crystal & symmetry & system & functional & result \\
\hline
ordered In$_{0.8}$Al$_{0.2}$Sb & R3m & - & LDA & mean atomic volume 32.9 Å³/atom \\
GeSi$_{13}$ & R3m & biaxial ε$_∥$ = -2%, (0001) plane & PET-OMAD-S (machine-learned potential) & energy difference ΔE with respect to the unstrained lattice 9.931 meV atom⁻¹; mean in-plane stress (negative in compression) -4.016 GPa \\